DFT-LDA predicts that the neutral Zn vacancy (site 1 of 2) in ordered Hg$_{0.5}$Zn$_{0.5}$Se (space group No. 1) (32-atom host supercell, chemical potentials taken from the elemental phases) (remark: doubtful: it includes the strain energy of another functional's geometry) has a ΔE$_f$ of 3.00 eV.

r2SCAN meta-GGA predicts that neutral antisite Pd on the Au sublattice in BiSnAuPd (space group No. 156) (36-atom simulation cell) has an average outward displacement of the defect's nearest neighbors of -0.053 Å and a maximum host-atom displacement of 0.084 Å.

vdW-DF-cx gives Sc-site Cr (site 3 of 3) in B-type scandium oxide (1 out of 12) a net spin magnetic moment per cell of 3 μ_B and a largest single-site spin moment (m$_{max}$) of 2.675 μ_B.

WC gives a (11$\bar{2}$0)-oriented surface of Ba$_2$NH (barium nitride hydride) (space group No. 164) (film thickness 3.9 Å) a valence band maximum below the vacuum level of 1.81 eV.

TM gives Sc2InAlC (space group P4/mmm) a density of states within about 0.4 eV of the Fermi energy of 0.270 states/eV per atom.

DFT-LDA gives vanadium-site Sn in a sheet of VTe$_4$ (1 out of 4) a vacuum work function of 5.44 eV.

GGA-PBEsol predicts that In$_3$P$_2$Sb (space group No. 36) has a polycrystalline shear modulus in the Voigt-Reuss-Hill approximation of 26.24 GPa, an isotropic Young's modulus in the Voigt–Reuss–Hill (VRH) scheme of 68.14 GPa, a Poisson's ratio (Hill) of 0.298, an empirically predicted hardness H$_V$ of 3.962 GPa, a longitudinal wave velocity of the polycrystalline aggregate of 4.196 km s⁻¹ and a v$_t$ (polycrystal) of 2.250 km s⁻¹.

r2SCAN meta-GGA predicts that Pd$_3$Ag$_5$ (space group No. 12) has a volume of 16.3 Å³ per atom.

r2SCAN meta-GGA predicts that Ga$_3$YAs$_2$N$_2$ (space group No. 25) has a volume of 17.8 Å³ per atom.

GGA-PBEsol gives YMgZn11 (space group C2/m) (middle pair) a density of states within about 0.4 eV of the Fermi energy of 0.240 states/eV per atom and an E(pair) − E(isolated defects) of -0.040 eV.

HSE06 hybrid DFT gives a neutral In self-interstitial in InMo$_3$S$_3$ (space group No. 176) (28-atom host supercell, chemical potentials taken from the elemental phases) (remark: doubtful: it includes the strain energy of another functional's geometry) a ΔE$_f$ of 1.06 eV.

GGA-PBEsol gives TiNb$_3$Hf$_2$C$_6$(100) surface (space group No. 12) (film thickness 4.8 Å) a density of states within about 0.2 eV of the Fermi energy of 0.571 states/eV per atom.

GGA-PBEsol predicts that a neutral Te vacancy (site 3 of 3) in Ba2CdTe3 (space group Pnma) (48-atom cell, from the pure elements) has a ΔE$_f$ of 2.14 eV.

HSE06 hybrid DFT gives FeBaTeO$_6$(11$\bar{2}$0) surface (space group No. 149) (film thickness 10.2 Å) a valence band maximum below the vacuum level of 7.70 eV.

HSE06 hybrid DFT predicts that Sn3InGe11C3 (space group P1) (middle pair) (remark: doubtful: it includes the strain energy of another functional's geometry) has an E(pair) − E(isolated defects) of -1.005 eV.

MS-B86bl predicts that Sr-site La in AlZnSrBa (space group No. 160) (1 out of 7) has a density of states within about 0.4 eV of the Fermi energy of 0.945 states/eV per atom.

DFT-LDA predicts that Co2Te2ClBr (space group Pmm2) has a volume of 20.6 Å³ per atom.

r2SCAN meta-GGA predicts that Se-site P in Y$_4$CSeS$_2$ (space group No. 10) (P doping level: 16.7%) has a unit cell dimension a of 6.726 Å, a lattice constant b of 3.841 Å, a c-axis lattice parameter of 6.822 Å, an average of the 6 shortest interatomic distances from the doping site of 2.727 Å and a relative change in mean atomic volume of -0.241 %.

optB88-vdW predicts that Pt-site W in fluorite-type In$_2$Pt (1 out of 8) has a density of states within about 0.4 eV of the Fermi energy of 0.452 states/eV per atom.

GGA-PBEsol predicts that Ru2CoNiAl4 (space group P4/mmm) has a density of states within about 0.4 eV of the Fermi energy of 0.317 states/eV per atom.

HSE06 hybrid DFT predicts that LuSc3H4O4Se4 (space group Cm) has a volume of 14.8 Å³ per atom.

DFT-LDA predicts that the (100) surface of CsSbF4 (space group C2) (3.8 Å film) has a γ$_{surf}$ of 0.23 J/m2.

GGA-PBEsol predicts that the (11-20) surface of Si5C3 (space group P3m1) (6.3 Å film) has a density of states within about 0.2 eV of the Fermi energy of 0.234 states/eV per atom.

MACE-MPA-0 (machine-learned potential) gives In2TeMoO8 (space group Cmmm) a volume of 12.9 Å³ per atom.